| crystal | symmetry | case | theory | V/N [Å³/atom] |
|---|---|---|---|---|
| InSiTe3 | No. 162 | +2.4% (0001) biaxial strain | HSE06+D3 | 32.5 |
| LaZnGa | P63/mmc | - | AM05 | 22.5 |